{"compound": "BPSG with an atomic ratio B:P:Si = 3:2:14 (modeled as Si₂₈B₆P₄O₇₅)", "system": "one Ar atom, static structure, most stable location in one simulation box, center-to-nearest-atom distance in undisturbed glass: 3.01 Å, shortest contact: Ar···O 3.09 Å", "method": "r²SCAN+rVV10", "remark": "the glass is a bond-switching model", "QTAIM charge of Ar [e]": 0.00, "Δr_max of the host atoms [angstrom]": 0.09, "strain energy of the glass network [eV]": 0.00}